Calculated properties

Al2S2Se (space group C2/m, No. 12); rVV10; electron effective mass: 0.65 m_e